Calculations on the reaction HfCl4 → HfCl3* + Cl* at a full inhibitor layer of N,N-dimethylaniline (bound by PhNMe2 → C8H10N* + ½ H2; 1.9 per nm²) on bare Ru(0001) (1.57 nm² cell) with optB88-vdW//r2SCAN+rVV10 (remark: not checked against measurements; the inhibitors move aside, over an unknown barrier) yield a reaction energy with the products still adsorbed, referenced to the separated reactants of -0.08 eV.